First-principles data

atomic nitrogen on the bare Au(111) surface, 0.86 adsorbates per nm² by r2SCAN+rVV10 (remark: the real surface's reconstruction is left out) -> shortest N(adsorbate)-Au(surface) bond length 2.04 Å